Relaxed structures from a DFT study of S on N's site next to Zn on Al's site in AlN (P63mc)

They can include metastable forms and reference structures, such as a clean host or a free molecule. Learned potentials proposed many of the starting structures, and made any amorphous part.

A periodic cell (Al149N149SZn, charge +1, net moment 1 μB), relaxed in HSE06:
300
Lattice="15.5237 0 0 -7.7618 13.4439 0 0 0 14.9044" pbc="T T T"
Al -0.002 1.792 0
Al -1.555 4.481 0
Al 10.869 4.481 -0.001
Al 6.21 12.551 -0.001
N 4.661 4.449 1.847
N 3.078 7.191 1.847
N 0.001 1.795 1.898
N 3.105 1.789 1.895
N 6.211 1.785 1.894
N 9.315 1.79 1.894
N 12.419 1.793 1.895
N -1.55 4.482 1.898
N 1.559 4.486 1.903
N 7.76 4.474 1.89
N 10.867 4.481 1.896
N -3.1 7.173 1.891
N -0.004 7.173 1.895
N 6.254 7.197 1.85
N 9.331 7.176 1.885
N -4.654 9.861 1.895
N -1.554 9.86 1.896
N 1.546 9.865 1.894
N 4.65 9.862 1.89
N 7.774 9.871 1.885
N -3.105 12.546 1.896
N -0.003 12.546 1.892
N 6.209 12.55 1.896
N -6.205 12.551 1.891
N 3.102 12.55 1.894
Al 4.668 6.281 2.127
Al 1.55 0.894 2.477
Al 4.657 0.891 2.479
Al 7.766 0.891 2.476
Al 10.868 0.898 2.48
Al 13.97 0.899 2.482
Al 0 3.586 2.484
Al 3.105 3.576 2.476
Al 6.215 3.572 2.473
Al 9.319 3.58 2.483
Al 12.42 3.584 2.482
Al -1.556 6.273 2.477
Al 1.544 6.279 2.476
Al 7.791 6.267 2.469
Al 10.878 6.273 2.478
Al -3.105 8.963 2.479
Al -0.005 8.966 2.479
Al 3.096 8.975 2.473
Al 6.218 8.993 2.469
Al 9.319 8.966 2.476
Al -4.657 11.652 2.479
Al -1.553 11.651 2.48
Al 1.549 11.659 2.476
Al 4.654 11.659 2.483
Al 7.767 11.663 2.478
N 1.541 0.89 4.375
N 4.656 0.888 4.384
N 7.775 0.88 4.376
N 10.87 0.899 4.378
N 13.97 0.903 4.379
N 3.081 3.534 4.383
N 6.233 3.529 4.382
N 0.001 3.586 4.384
N 9.329 3.562 4.38
N 12.423 3.581 4.379
N 7.923 6.198 4.354
N -1.564 6.269 4.375
N 1.496 6.28 4.383
S 4.667 6.28 4.395
N 10.908 6.268 4.375
N -3.104 8.963 4.38
N -0.008 8.967 4.384
N 3.067 9.013 4.382
N 9.318 8.966 4.381
N 6.224 9.141 4.354
N -4.657 11.653 4.38
N -1.554 11.651 4.38
N 1.544 11.671 4.376
N 4.644 11.677 4.38
N 7.777 11.692 4.375
Al 3.082 1.746 4.97
Al 6.232 1.741 4.97
Al -0.005 1.792 4.965
Al 9.323 1.781 4.966
Al 12.419 1.793 4.965
Al -1.556 4.479 4.965
Al 1.546 4.478 4.976
Al 7.784 4.452 4.969
Al 10.874 4.476 4.961
Al -3.095 7.173 4.967
Al -0.052 7.175 4.97
Al 9.382 7.166 4.961
Zn 6.534 7.358 4.966
Al -4.652 9.863 4.964
Al -1.561 9.864 4.968
Al 1.518 9.906 4.97
Al 4.643 9.894 4.969
Al 7.792 9.921 4.961
Al -3.105 12.538 4.968
Al -0.004 12.546 4.968
Al -6.203 12.556 4.967
Al 3.098 12.562 4.966
Al 6.208 12.557 4.961
Al 4.658 4.196 5.073
Al 2.857 7.315 5.073
N -0.001 1.791 6.865
N 3.1 1.783 6.869
N 6.209 1.783 6.869
N 9.312 1.785 6.865
N 12.417 1.792 6.864
N 4.648 4.434 6.92
N -1.554 4.482 6.865
N 1.552 4.482 6.877
N 7.76 4.466 6.872
N 10.866 4.48 6.863
N -3.103 7.173 6.866
N -0.012 7.172 6.869
N 3.059 7.187 6.92
N 9.326 7.169 6.865
N -4.658 9.859 6.863
N -1.557 9.86 6.865
N 1.544 9.865 6.869
N 4.642 9.866 6.872
N 7.766 9.87 6.865
N -6.207 12.549 6.866
N -3.106 12.544 6.865
N -0.005 12.545 6.866
N 6.208 12.549 6.863
N 3.097 12.551 6.865
N 6.21 7.171 7.072
Al 1.545 0.891 7.458
Al 4.655 0.887 7.457
Al 7.765 0.888 7.457
Al 10.867 0.897 7.453
Al 13.969 0.898 7.45
Al -0.009 3.58 7.454
Al 3.076 3.557 7.491
Al 6.226 3.561 7.49
Al 9.325 3.571 7.451
Al 12.419 3.583 7.45
Al 4.596 6.239 7.47
Al 7.825 6.233 7.472
Al -1.562 6.271 7.458
Al 1.513 6.264 7.491
Al 10.88 6.27 7.453
Al -3.107 8.964 7.453
Al -0.01 8.966 7.457
Al 3.091 8.99 7.49
Al 6.205 9.039 7.472
Al 9.318 8.966 7.45
Al -4.657 11.65 7.453
Al -1.556 11.65 7.454
Al 1.546 11.659 7.457
Al 4.65 11.669 7.451
Al 7.764 11.666 7.453
N 10.866 0.896 9.349
N 13.969 0.896 9.347
N -0.005 3.583 9.35
N 9.315 3.582 9.347
N 12.418 3.584 9.347
N 10.866 6.272 9.348
N -3.107 8.962 9.349
N 9.313 8.963 9.346
N -4.659 11.651 9.349
N 4.655 11.655 9.347
N 7.759 11.653 9.348
N 1.548 0.895 9.352
N 4.654 0.894 9.352
N 7.761 0.894 9.352
N 3.095 3.578 9.375
N 6.21 3.579 9.373
N -1.556 6.272 9.352
N 1.541 6.27 9.375
N 4.645 6.268 9.361
N 7.762 6.27 9.361
N -0.004 8.962 9.352
N 3.099 8.967 9.373
N 6.206 8.965 9.361
N -1.554 11.651 9.35
N 1.55 11.653 9.352
Al -0.005 1.791 9.939
Al 3.1 1.78 9.947
Al 6.208 1.779 9.945
Al 9.315 1.789 9.938
Al 12.418 1.793 9.936
Al -1.557 4.479 9.939
Al 7.768 4.468 9.946
Al 10.868 4.479 9.936
Al -3.106 7.171 9.938
Al -0.014 7.174 9.947
Al 6.204 7.167 9.942
Al 9.325 7.176 9.938
Al -4.656 9.86 9.935
Al -1.557 9.86 9.938
Al 1.54 9.866 9.945
Al 4.648 9.872 9.946
Al 7.772 9.866 9.938
Al -6.21 12.547 9.938
Al -3.107 12.544 9.938
Al -0.003 12.546 9.939
Al 3.102 12.551 9.938
Al 6.208 12.551 9.936
Al 1.539 4.474 9.952
Al 4.652 4.47 9.953
Al 3.092 7.173 9.953
N -0.002 1.792 11.835
N 3.103 1.786 11.838
N 6.208 1.786 11.836
N 9.313 1.792 11.833
N 12.418 1.793 11.832
N -1.554 4.481 11.835
N 1.545 4.478 11.84
N 7.766 4.479 11.833
N 10.867 4.48 11.831
N -3.106 7.171 11.832
N -0.007 7.173 11.838
N 6.207 7.169 11.841
N 9.317 7.172 11.829
N -4.658 9.859 11.83
N -1.555 9.859 11.833
N 1.545 9.862 11.836
N 4.657 9.865 11.833
N 7.764 9.861 11.829
N -6.21 12.547 11.832
N -3.106 12.546 11.833
N -0.002 12.547 11.834
N 3.103 12.548 11.833
N 6.208 12.549 11.831
N 4.655 4.483 11.851
N 3.104 7.169 11.851
Al 1.548 0.894 12.422
Al 4.656 0.891 12.423
Al 7.763 0.893 12.421
Al 10.867 0.897 12.42
Al 13.969 0.897 12.421
Al -0.007 3.582 12.426
Al 3.094 3.576 12.415
Al 6.217 3.576 12.411
Al 9.32 3.582 12.421
Al 12.418 3.584 12.421
Al -1.557 6.272 12.422
Al 1.539 6.27 12.415
Al 4.657 6.274 12.434
Al 7.771 6.271 12.411
Al 10.87 6.272 12.418
Al -3.106 8.963 12.419
Al -0.006 8.965 12.423
Al 3.1 8.974 12.411
Al 6.211 8.973 12.411
Al 9.317 8.965 12.416
Al -4.658 11.651 12.419
Al -1.555 11.651 12.42
Al 1.55 11.655 12.421
Al 4.656 11.659 12.421
Al 7.761 11.656 12.418
N 1.549 0.896 14.317
N 4.657 0.895 14.318
N 7.764 0.894 14.316
N 10.867 0.897 14.315
N 13.971 0.898 14.317
N -0.002 3.585 14.322
N 3.094 3.576 14.308
N 6.221 3.574 14.303
N 9.318 3.583 14.316
N 12.419 3.585 14.317
N -1.555 6.272 14.317
N 1.539 6.27 14.308
N 7.778 6.269 14.302
N 10.871 6.272 14.313
N -3.105 8.963 14.315
N -0.002 8.964 14.318
N 3.101 8.979 14.303
N 6.213 8.98 14.302
N 9.316 8.964 14.311
N -4.657 11.651 14.315
N -1.554 11.651 14.316
N 1.551 11.656 14.316
N 4.657 11.657 14.316
N 7.762 11.658 14.313
N 4.661 6.277 14.36
Al 3.101 1.784 14.901
Al 6.213 1.783 14.9
Al 9.316 1.791 14.902
Al 12.419 1.793 14.903
Al 4.659 4.44 14.855
Al 1.548 4.48 14.902
Al 7.768 4.476 14.895
Al -3.104 7.172 14.9
Al -0.009 7.172 14.901
Al 3.069 7.193 14.855
Al 6.253 7.196 14.859
Al 9.327 7.173 14.895
Al -4.655 9.861 14.901
Al -1.555 9.86 14.903
Al 1.545 9.868 14.9
Al 4.655 9.867 14.895
Al 7.77 9.87 14.895
Al -6.208 12.548 14.9
Al -3.106 12.545 14.903
Al -0.002 12.547 14.901
Al 3.104 12.551 14.902

A periodic cell (Al149N149SZn), relaxed in HSE06:
300
Lattice="15.5237 0 0 -7.7618 13.4439 0 0 0 14.9044" pbc="T T T"
Al -0.002 1.791 0.001
Al 9.316 1.792 0
Al 12.418 1.793 0
Al -1.555 4.481 0.001
Al 10.867 4.481 0.001
Al -4.657 9.859 -0.001
Al -1.556 9.86 0
Al -3.106 12.545 0
Al 6.209 12.549 0.001
Al 3.105 12.55 0
N 4.659 4.441 1.828
N 3.07 7.193 1.828
N 6.251 7.194 1.823
N 0 1.794 1.899
N 3.104 1.787 1.895
N 6.21 1.784 1.894
N 9.314 1.791 1.896
N 12.419 1.793 1.897
N -1.552 4.481 1.899
N 1.558 4.485 1.901
N 7.758 4.475 1.88
N 10.866 4.481 1.898
N -3.103 7.173 1.893
N -0.006 7.173 1.895
N 9.328 7.176 1.876
N -4.654 9.861 1.895
N -1.555 9.86 1.897
N 1.545 9.864 1.894
N 4.649 9.859 1.88
N 7.774 9.869 1.876
N -6.207 12.549 1.893
N -3.105 12.546 1.897
N -0.003 12.546 1.894
N 3.103 12.549 1.896
N 6.209 12.548 1.898
Al 4.664 6.279 2.109
Al 1.549 0.892 2.48
Al 4.657 0.892 2.481
Al 7.765 0.893 2.479
Al 10.867 0.897 2.484
Al 13.97 0.896 2.485
Al 0 3.586 2.486
Al 3.108 3.578 2.474
Al 6.214 3.578 2.471
Al 9.311 3.586 2.485
Al 12.417 3.585 2.485
Al -1.558 6.274 2.48
Al 1.547 6.281 2.474
Al 7.779 6.274 2.477
Al 10.868 6.276 2.482
Al -3.107 8.963 2.482
Al -0.004 8.966 2.481
Al 3.1 8.971 2.471
Al 6.218 8.979 2.477
Al 9.313 8.963 2.477
Al 4.656 11.65 2.485
Al -4.659 11.65 2.482
Al -1.554 11.651 2.482
Al 1.551 11.657 2.479
Al 7.764 11.652 2.482
N 7.908 6.207 4.332
S 4.666 6.28 4.338
N 6.224 9.124 4.332
N 1.542 0.888 4.378
N 4.657 0.888 4.385
N 7.773 0.881 4.378
N 10.868 0.898 4.381
N 13.969 0.901 4.381
N 3.082 3.533 4.382
N 6.232 3.532 4.379
N 0.001 3.586 4.384
N 9.324 3.564 4.382
N 12.421 3.582 4.381
N -1.566 6.27 4.378
N 1.495 6.281 4.382
N 10.902 6.271 4.378
N -3.104 8.964 4.382
N -0.008 8.968 4.385
N 3.069 9.01 4.379
N 9.319 8.966 4.38
N -4.656 11.652 4.382
N -1.553 11.652 4.381
N 1.544 11.67 4.378
N 4.643 11.671 4.382
N 7.776 11.684 4.378
Al 3.084 1.749 4.971
Al 6.231 1.75 4.97
Al -0.004 1.791 4.966
Al 9.32 1.786 4.968
Al 12.418 1.793 4.967
Al -1.557 4.479 4.966
Al 1.549 4.48 4.974
Al 7.778 4.479 4.97
Al 10.867 4.48 4.962
Al -3.102 7.172 4.97
Al -0.049 7.175 4.971
Al 9.354 7.16 4.962
Al -4.658 9.859 4.966
Al -1.561 9.863 4.969
Al 1.526 9.9 4.97
Al 4.663 9.875 4.97
Al 7.773 9.899 4.962
Al -6.207 12.55 4.97
Al -3.106 12.539 4.969
Al -0.003 12.546 4.969
Al 6.208 12.55 4.962
Al 3.101 12.557 4.968
Al 4.659 4.22 5.067
Al 2.879 7.303 5.067
Zn 6.499 7.338 5.106
N 0 1.792 6.865
N 3.101 1.786 6.87
N 6.21 1.786 6.87
N 9.313 1.788 6.867
N 12.418 1.793 6.866
N 4.652 4.446 6.915
N -1.554 4.482 6.865
N 1.553 4.482 6.875
N 7.76 4.477 6.876
N 10.867 4.481 6.864
N -3.103 7.172 6.868
N -0.009 7.171 6.87
N 3.071 7.184 6.915
N 9.32 7.167 6.87
N -4.658 9.859 6.866
N -1.556 9.86 6.867
N 1.546 9.864 6.87
N 4.652 9.86 6.876
N 7.762 9.866 6.87
N -6.208 12.549 6.868
N -3.106 12.545 6.867
N -0.004 12.546 6.867
N 3.1 12.55 6.867
N 6.209 12.549 6.864
N 6.222 7.178 7.063
Al 9.31 8.961 7.449
Al 1.546 0.891 7.457
Al 4.656 0.89 7.456
Al 7.765 0.892 7.457
Al 10.867 0.897 7.453
Al 13.969 0.896 7.45
Al -0.007 3.582 7.453
Al 3.086 3.569 7.487
Al 6.227 3.573 7.485
Al 9.317 3.582 7.45
Al 12.417 3.584 7.45
Al -1.561 6.272 7.457
Al 1.528 6.267 7.487
Al 4.657 6.274 7.469
Al 7.774 6.268 7.493
Al 10.868 6.273 7.453
Al -3.108 8.963 7.453
Al -0.006 8.966 7.456
Al 3.103 8.985 7.485
Al 6.21 8.977 7.493
Al -4.659 11.649 7.453
Al -1.555 11.651 7.455
Al 1.55 11.657 7.457
Al 4.656 11.656 7.45
Al 7.761 11.654 7.453
N 13.97 0.898 9.348
N -0.004 3.583 9.35
N 9.319 3.579 9.349
N 12.419 3.584 9.348
N -3.105 8.963 9.35
N 9.315 8.963 9.35
N -4.658 11.652 9.35
N 4.654 11.659 9.349
N 1.549 0.896 9.352
N 4.655 0.894 9.352
N 7.762 0.894 9.352
N 10.867 0.897 9.35
N 3.096 3.578 9.373
N 6.212 3.58 9.373
N -1.555 6.272 9.352
N 1.541 6.271 9.373
N 4.637 6.263 9.373
N 7.782 6.261 9.389
N 10.872 6.272 9.35
N -0.004 8.963 9.352
N 3.101 8.968 9.373
N 6.208 8.987 9.389
N -1.554 11.651 9.351
N 1.55 11.654 9.352
N 7.762 11.658 9.35
Al -0.003 1.791 9.938
Al 3.102 1.782 9.943
Al 6.209 1.783 9.942
Al 9.316 1.791 9.937
Al 12.418 1.793 9.936
Al -1.556 4.48 9.938
Al 1.542 4.476 9.947
Al 4.653 4.477 9.95
Al 7.773 4.473 9.948
Al 10.868 4.48 9.935
Al -3.106 7.171 9.937
Al -0.011 7.174 9.943
Al 3.099 7.17 9.95
Al 6.209 7.171 9.913
Al 9.325 7.172 9.942
Al -4.658 9.859 9.934
Al -1.556 9.86 9.938
Al 1.544 9.864 9.942
Al 4.655 9.873 9.948
Al 7.768 9.868 9.942
Al -6.21 12.548 9.937
Al -3.106 12.545 9.938
Al -0.002 12.547 9.939
Al 3.103 12.551 9.937
Al 6.209 12.55 9.935
N -0.002 1.792 11.835
N 3.103 1.785 11.836
N 6.209 1.783 11.834
N 9.314 1.79 11.834
N 12.419 1.793 11.834
N -1.554 4.481 11.835
N 1.544 4.477 11.836
N 7.768 4.472 11.837
N 10.868 4.48 11.832
N -3.104 7.171 11.833
N -0.008 7.174 11.836
N 6.207 7.17 11.831
N 9.325 7.175 11.834
N -4.654 9.861 11.83
N -1.555 9.86 11.834
N 1.543 9.864 11.834
N 4.652 9.87 11.837
N 7.771 9.866 11.834
N -6.208 12.549 11.833
N -3.105 12.546 11.834
N -0.002 12.547 11.835
N 3.102 12.55 11.834
N 6.209 12.551 11.832
N 4.655 4.478 11.851
N 3.1 7.171 11.851
Al 1.549 0.894 12.422
Al 4.656 0.891 12.422
Al 7.764 0.894 12.421
Al 10.867 0.897 12.421
Al 13.97 0.897 12.421
Al -0.006 3.582 12.425
Al 3.095 3.577 12.411
Al 6.218 3.575 12.408
Al 9.32 3.581 12.422
Al 12.418 3.584 12.421
Al -1.557 6.273 12.422
Al 1.539 6.27 12.411
Al 4.66 6.276 12.419
Al 7.771 6.272 12.396
Al 10.87 6.273 12.419
Al -3.106 8.963 12.419
Al -0.005 8.965 12.422
Al 3.1 8.976 12.408
Al 6.211 8.972 12.396
Al 9.319 8.966 12.417
Al -4.658 11.651 12.419
Al -1.554 11.651 12.421
Al 1.551 11.655 12.421
Al 4.656 11.659 12.422
Al 7.762 11.656 12.419
N 1.549 0.895 14.318
N 4.656 0.894 14.318
N 7.765 0.894 14.317
N 10.867 0.897 14.317
N 13.97 0.898 14.318
N -0.003 3.584 14.322
N 3.09 3.573 14.302
N 6.222 3.571 14.297
N 9.32 3.582 14.316
N 12.419 3.584 14.318
N -1.556 6.272 14.318
N 1.534 6.267 14.302
N 4.658 6.275 14.346
N 7.779 6.268 14.288
N 10.873 6.271 14.313
N -3.105 8.963 14.316
N -0.003 8.964 14.318
N 3.098 8.981 14.297
N 6.213 8.982 14.288
N 9.318 8.966 14.309
N -4.657 11.652 14.316
N -1.554 11.651 14.318
N 1.551 11.656 14.317
N 4.657 11.659 14.316
N 7.762 11.66 14.313
Al 4.659 4.439 14.843
Al 3.068 7.194 14.843
Al 6.252 7.195 14.844
Al 3.101 1.785 14.901
Al 6.213 1.785 14.901
Al 1.549 4.48 14.901
Al 7.766 4.48 14.89
Al -3.106 7.171 14.902
Al -0.009 7.172 14.901
Al 9.323 7.172 14.892
Al 1.547 9.867 14.901
Al 4.657 9.864 14.89
Al 7.768 9.867 14.892
Al -6.21 12.547 14.902
Al -0.001 12.547 14.903

A periodic cell (Al149N149SZn, charge +1, net moment 1 μB), relaxed in DD-r2SCAN (23.6% exact exchange):
300
Lattice="15.468 0 0 -7.734 13.3956 0 0 0 14.8518" pbc="T T T"
Al -0.002 1.786 0
Al -1.549 4.465 0
Al 1.543 4.464 -0.001
Al 10.83 4.465 -0.001
Al -1.55 9.825 -0.001
Al -3.094 12.501 -0.001
Al 6.187 12.507 -0.001
N 4.645 4.434 1.842
N 3.068 7.165 1.842
N 6.233 7.172 1.847
N 0.001 1.789 1.891
N 3.095 1.783 1.889
N 6.188 1.779 1.888
N 9.281 1.784 1.887
N 12.375 1.787 1.888
N -1.544 4.466 1.891
N 1.554 4.47 1.897
N 7.733 4.458 1.883
N 10.829 4.465 1.89
N -3.088 7.148 1.884
N -0.003 7.148 1.889
N 9.299 7.151 1.877
N -4.637 9.827 1.888
N -1.548 9.825 1.89
N 1.54 9.83 1.888
N 4.633 9.828 1.883
N 7.748 9.838 1.877
N -6.182 12.507 1.884
N -3.093 12.502 1.89
N -0.003 12.502 1.886
N 3.091 12.506 1.887
N 6.187 12.505 1.89
Al 4.652 6.259 2.124
Al 1.545 0.892 2.469
Al 4.641 0.888 2.471
Al 7.739 0.888 2.468
Al 10.829 0.895 2.472
Al 13.92 0.897 2.473
Al 0 3.573 2.476
Al 3.094 3.564 2.468
Al 6.194 3.56 2.465
Al 9.286 3.567 2.474
Al 12.376 3.571 2.473
Al 7.767 6.243 2.459
Al -1.55 6.251 2.469
Al 1.539 6.257 2.468
Al 10.84 6.251 2.469
Al -3.093 8.931 2.471
Al -0.005 8.935 2.471
Al 3.085 8.944 2.465
Al 9.286 8.935 2.467
Al 6.196 8.964 2.459
Al -4.64 11.611 2.471
Al -1.548 11.61 2.471
Al 1.544 11.617 2.468
Al 4.638 11.618 2.474
Al 7.739 11.622 2.469
N 7.897 6.175 4.337
N 6.202 9.111 4.337
N 1.536 0.888 4.36
N 4.64 0.885 4.369
N 7.747 0.878 4.361
N 10.831 0.896 4.362
N 13.92 0.9 4.364
N 3.072 3.523 4.369
N 6.211 3.516 4.368
N 9.296 3.549 4.365
N 0.002 3.574 4.369
N 12.379 3.569 4.364
N -1.557 6.246 4.36
N 10.87 6.245 4.36
N 1.492 6.258 4.369
S 4.655 6.261 4.386
N -3.093 8.931 4.364
N -0.008 8.935 4.369
N 9.285 8.934 4.365
N 3.056 8.98 4.368
N -4.64 11.611 4.364
N -1.548 11.61 4.365
N 1.539 11.63 4.361
N 4.627 11.636 4.365
N 7.749 11.651 4.36
Al -0.004 1.786 4.948
Al 9.289 1.775 4.948
Al 12.374 1.787 4.948
Al -1.55 4.463 4.948
Al 10.835 4.46 4.943
Al -3.083 7.147 4.95
Al 9.349 7.14 4.943
Zn 6.517 7.336 4.923
Al -4.635 9.827 4.947
Al 7.764 9.886 4.943
Al -6.181 12.511 4.95
Al 3.087 12.517 4.948
Al 6.186 12.513 4.943
Al 3.071 1.74 4.953
Al 6.21 1.735 4.952
Al 7.757 4.437 4.95
Al 1.54 4.463 4.959
Al -0.052 7.149 4.953
Al -1.556 9.829 4.95
Al 1.513 9.871 4.952
Al 4.626 9.859 4.95
Al -3.094 12.494 4.95
Al -0.004 12.501 4.951
Al 4.642 4.182 5.056
Al 2.849 7.289 5.056
N -0.001 1.785 6.841
N 3.089 1.776 6.845
N 6.187 1.777 6.845
N 9.279 1.779 6.841
N 12.372 1.786 6.84
N 7.732 4.449 6.846
N -1.549 4.467 6.841
N 10.827 4.465 6.839
N -3.092 7.147 6.841
N -0.012 7.147 6.845
N 9.292 7.144 6.84
N -4.641 9.824 6.839
N -1.551 9.825 6.841
N 1.538 9.83 6.845
N 4.624 9.832 6.847
N 7.738 9.835 6.84
N -6.184 12.504 6.841
N -3.095 12.499 6.841
N -0.005 12.501 6.842
N 3.086 12.506 6.841
N 6.185 12.504 6.839
N 4.631 4.417 6.896
N 1.547 4.466 6.853
N 3.046 7.162 6.896
N 6.184 7.144 7.052
Al 1.539 0.887 7.432
Al 4.638 0.884 7.431
Al 7.737 0.885 7.432
Al 10.828 0.894 7.427
Al 13.918 0.895 7.424
Al -0.01 3.568 7.428
Al 9.292 3.558 7.425
Al 12.374 3.57 7.424
Al -1.556 6.249 7.432
Al 4.571 6.212 7.449
Al 7.801 6.207 7.446
Al 10.841 6.248 7.427
Al -3.096 8.932 7.427
Al -0.01 8.935 7.431
Al 9.284 8.934 7.424
Al 6.181 9.012 7.446
Al -4.641 11.608 7.427
Al -1.55 11.609 7.429
Al 1.541 11.618 7.432
Al 4.633 11.628 7.425
Al 7.737 11.625 7.427
Al 3.064 3.543 7.466
Al 6.203 3.548 7.464
Al 1.506 6.242 7.466
Al 3.079 8.958 7.464
N 1.543 0.892 9.319
N 4.638 0.891 9.319
N 7.733 0.891 9.319
N 10.827 0.894 9.317
N 13.919 0.893 9.314
N -0.005 3.57 9.317
N 3.084 3.566 9.342
N 6.188 3.566 9.341
N 9.281 3.57 9.314
N 12.373 3.572 9.314
N -1.551 6.25 9.319
N 1.535 6.248 9.342
N 4.628 6.245 9.329
N 7.732 6.249 9.325
N 10.826 6.25 9.315
N -3.096 8.93 9.316
N -0.004 8.93 9.319
N 3.088 8.935 9.341
N 6.183 8.932 9.325
N 9.279 8.931 9.313
N -4.643 11.609 9.316
N -1.549 11.609 9.318
N 1.544 11.611 9.319
N 4.638 11.612 9.314
N 7.731 11.611 9.315
Al -0.005 1.784 9.904
Al 3.089 1.774 9.913
Al 6.186 1.773 9.911
Al 9.281 1.783 9.903
Al 12.373 1.786 9.901
Al -1.551 4.463 9.904
Al 1.533 4.458 9.918
Al 4.635 4.454 9.92
Al 7.74 4.453 9.912
Al 10.829 4.463 9.901
Al -3.096 7.145 9.903
Al -0.014 7.148 9.913
Al 3.08 7.147 9.92
Al 6.181 7.142 9.91
Al 9.29 7.15 9.903
Al -4.639 9.825 9.9
Al -1.552 9.825 9.904
Al 1.534 9.83 9.911
Al 4.632 9.836 9.912
Al 7.743 9.83 9.903
Al -6.188 12.502 9.903
Al -3.096 12.499 9.904
Al -0.003 12.502 9.905
Al 3.091 12.506 9.903
Al 6.185 12.506 9.901
N -0.002 1.786 11.793
N 3.092 1.78 11.796
N 6.186 1.78 11.794
N 9.28 1.786 11.791
N 12.374 1.787 11.791
N -1.548 4.465 11.793
N 1.54 4.462 11.799
N 4.639 4.467 11.81
N 7.738 4.464 11.792
N 10.828 4.465 11.79
N -3.095 7.145 11.791
N -0.007 7.148 11.796
N 3.093 7.144 11.81
N 6.185 7.144 11.8
N 9.283 7.146 11.787
N -4.641 9.824 11.788
N -1.55 9.824 11.792
N 1.54 9.827 11.794
N 4.64 9.829 11.792
N 7.736 9.826 11.787
N -6.188 12.502 11.791
N -3.095 12.501 11.792
N -0.002 12.502 11.793
N 3.092 12.504 11.791
N 6.186 12.504 11.79
Al 1.543 0.891 12.378
Al 4.639 0.888 12.38
Al 7.736 0.89 12.378
Al 10.828 0.894 12.376
Al 13.919 0.894 12.377
Al -0.007 3.569 12.383
Al 3.083 3.564 12.373
Al 6.194 3.563 12.369
Al 9.286 3.569 12.378
Al 12.374 3.571 12.377
Al 1.534 6.248 12.373
Al 7.744 6.249 12.368
Al 10.83 6.25 12.374
Al -1.552 6.25 12.378
Al 4.64 6.252 12.392
Al -3.095 8.931 12.375
Al -0.006 8.933 12.38
Al 3.089 8.943 12.369
Al 6.189 8.941 12.368
Al 9.284 8.933 12.373
Al -4.641 11.609 12.376
Al -1.549 11.609 12.377
Al 1.544 11.614 12.378
Al 4.64 11.617 12.378
Al 7.733 11.614 12.374
N 1.544 0.893 14.267
N 4.64 0.892 14.268
N 7.737 0.891 14.266
N 10.829 0.895 14.265
N 13.921 0.895 14.267
N -0.002 3.572 14.272
N 3.083 3.564 14.258
N 6.199 3.562 14.253
N 9.285 3.57 14.265
N 12.375 3.572 14.267
N 1.534 6.248 14.258
N 7.751 6.247 14.253
N 10.833 6.25 14.262
N -1.549 6.25 14.267
N 4.645 6.255 14.31
N -3.094 8.932 14.265
N -0.002 8.932 14.268
N 3.09 8.947 14.253
N 6.191 8.948 14.253
N 9.283 8.933 14.26
N -4.64 11.61 14.265
N -1.548 11.61 14.266
N 1.546 11.614 14.266
N 4.64 11.616 14.265
N 7.734 11.617 14.262
Al 3.091 1.778 14.849
Al 6.191 1.777 14.848
Al 9.283 1.785 14.849
Al 4.643 4.425 14.805
Al 7.74 4.46 14.843
Al -3.093 7.146 14.848
Al -0.009 7.147 14.849
Al 9.295 7.148 14.843
Al 3.059 7.168 14.805
Al 6.23 7.17 14.809
Al -4.638 9.826 14.849
Al 1.54 9.833 14.848
Al 4.638 9.833 14.843
Al 7.743 9.835 14.843
Al -6.186 12.504 14.848
Al -0.002 12.503 14.849
Al 3.093 12.507 14.849
Al 12.374 1.787 14.85
